Calculations on Ti$_5$MoCo$_4$ in P4/mmm, No. 123 (+1.5% biaxial strain in the (110) plane) with r2SCAN meta-GGA yield a (110) out-of-plane strain of -1.575 %.
Calculations on MoSi2-type Au$_2$Al in I4/mmm, No. 139 (+3% biaxial strain in the (110) plane) with r2SCAN meta-GGA yield a (110) out-of-plane strain of -3.847 %.
Calculations on zircon-type ZrSiO$_4$ (+1.5% biaxial strain in the (110) plane) with r2SCAN meta-GGA yield a (110) out-of-plane strain of -1.774 %.
With r2SCAN meta-GGA, we obtain for Al2SnSe in I-42d (+3% biaxial strain in the (110) plane) a (110) out-of-plane strain of -1.519 %.
With r2SCAN meta-GGA, we obtain for AgNi$_2$AlO$_4$ in I$\bar{4}$2m, No. 121 (+1.2% biaxial strain in the (110) plane) a (110) out-of-plane strain of -2.176 %.
Calculations on NaZn$_2$GaO$_4$ in I$\bar{4}$2m, No. 121 (-1% biaxial strain in the (110) plane) with r2SCAN meta-GGA yield a (110) out-of-plane strain of 1.101 %.
Calculations on HgPbSe2 in P-4m2 (+1% biaxial strain in the (110) plane) with HSE06 hybrid DFT yield a (110) out-of-plane strain of -1.694 %.
Calculations on LaPdMnGe$_2$ in I$\bar{4}$m2, No. 119 (+1% biaxial strain in the (110) plane) with r2SCAN meta-GGA yield a (110) out-of-plane strain of -0.840 %.
Calculations on ordered Hf$_{0.5}$Zr$_{2.5}$Rh$_2$Cu in I4mm, No. 107 (+3% biaxial strain in the (110) plane) with r2SCAN meta-GGA yield a (110) out-of-plane strain of -4.524 %.
With r2SCAN meta-GGA, we obtain for MgGeN$_2$ in I$\bar{4}$2d, No. 122 (-2.4% biaxial strain in the (110) plane) a (110) out-of-plane strain of 1.910 %.
With HSE06 hybrid DFT, we obtain for ZnAl$_2$Se$_4$ in I$\bar{4}$2m, No. 121 (-1% biaxial strain in the (110) plane) a (110) out-of-plane strain of 0.374 %.
Calculations on stannite Cu$_2$CdSiTe$_4$ (+3% biaxial strain in the (110) plane) with r2SCAN meta-GGA yield a (110) out-of-plane strain of -2.063 %.
Calculations on CaMg$_2$H$_6$ in P4/mmm, No. 123 (+1.6% biaxial strain in the (110) plane) with r2SCAN meta-GGA yield a (110) out-of-plane strain of -0.808 %.
Calculations on AlBN$_2$ in P$\bar{4}$m2, No. 115 (+1.5% biaxial strain in the (110) plane) with r2SCAN meta-GGA yield a (110) out-of-plane strain of -1.358 %.
With r2SCAN meta-GGA, we obtain for Co$_2$HfSi$_2$ in I4/mmm, No. 139 (-2% biaxial strain in the (110) plane) a (110) out-of-plane strain of 1.294 %.
With r2SCAN meta-GGA, we obtain for beta-BeO (+1.5% biaxial strain in the (110) plane) a (110) out-of-plane strain of -0.761 %.
Calculations on ordered Sn$_{0.375}$Ge$_{0.625}$ in P$\bar{4}$m2, No. 115 (-0.75% biaxial strain in the (110) plane) with r2SCAN meta-GGA yield a (110) out-of-plane strain of 0.617 %.
With HSE06 hybrid DFT, we obtain for ScGaAlN$_3$ in I4mm, No. 107 (+1.5% biaxial strain in the (110) plane) a (110) out-of-plane strain of -1.164 %.
With r2SCAN meta-GGA, we obtain for BaIn$_2$Ga$_2$ in I4/mmm, No. 139 (+2.4% biaxial strain in the (110) plane) a (110) out-of-plane strain of -1.409 %.
With r2SCAN meta-GGA, we obtain for Al$_3$PSb$_2$ in I$\bar{4}$m2, No. 119 (-0.5% biaxial strain in the (110) plane) a (110) out-of-plane strain of 0.468 %.
With r2SCAN meta-GGA, we obtain for Cu2Sb-type MnAlGe in P4/nmm (+1% biaxial strain in the (110) plane) a (110) out-of-plane strain of -0.365 %.
Calculations on RuSn2 in I4/mcm (-2% biaxial strain in the (110) plane) with r2SCAN meta-GGA yield a (110) out-of-plane strain of 1.502 %.
With r2SCAN meta-GGA, we obtain for Hf$_8$Rh$_2$AgAu in I4/mmm, No. 139 (-1% biaxial strain in the (110) plane) a (110) out-of-plane strain of 0.956 %.
Calculations on TiWCu in P4/nmm, No. 129 (+2.4% biaxial strain in the (110) plane) with r2SCAN meta-GGA yield a (110) out-of-plane strain of -1.847 %.
With r2SCAN meta-GGA, we obtain for Rb$_2$SeBr$_4$ in I4/mmm, No. 139 (+2% biaxial strain in the (110) plane) a (110) out-of-plane strain of -1.527 %.
With r2SCAN meta-GGA, we obtain for BaAu$_2$GaGe in I$\bar{4}$m2, No. 119 (-1.5% biaxial strain in the (110) plane) a (110) out-of-plane strain of 2.179 %.
Calculations on CsPbBr3 in I4/mcm (+0.8% biaxial strain in the (110) plane) with r2SCAN meta-GGA yield a (110) out-of-plane strain of -0.458 %.
With r2SCAN meta-GGA, we obtain for ordered Sn$_{0.75}$Ge$_{0.25}$O$_2$ in P$\bar{4}$m2, No. 115 (+2% biaxial strain in the (110) plane) a (110) out-of-plane strain of -2.236 %.
With DFT (PBEsol), we obtain for LaNiPdAs$_2$ in I$\bar{4}$m2, No. 119 (+0.5% biaxial strain in the (110) plane) a (110) out-of-plane strain of -0.539 %.
With HSE06 hybrid DFT, we obtain for CsKNa2Te2 in P4mm (+2.4% biaxial strain in the (110) plane) a (110) out-of-plane strain of -1.615 %.
With r2SCAN meta-GGA, we obtain for Ba$_3$In$_2$O$_6$ in I4/mmm, No. 139 (+2% biaxial strain in the (110) plane) a (110) out-of-plane strain of -1.161 %.
With r2SCAN meta-GGA, we obtain for tetragonal SiS$_2$ (-0.8% biaxial strain in the (110) plane) a (110) out-of-plane strain of 0.719 %.